Simulation summary

- Pd8Ga6SnGe (R3): SG4 (remark: doubtful: it includes the strain energy of another functional's geometry) energy of mixing from Pd4Ga3Ge and Pd4Ga3Sn in the R3 structure 0.930 meV/atom